Computed values

Task: estimate the PET-OMat-S (machine-learned potential) result for orthorhombic Mo5RuCuAl [Pmm2].
Answer: K_0 211 GPa

Task: estimate the PET-MAD-S 1.6 (machine-learned potential) result for monoclinic Co2SbAsS2 [P21].
Answer: cell volume per atom 15.5 A^3/atom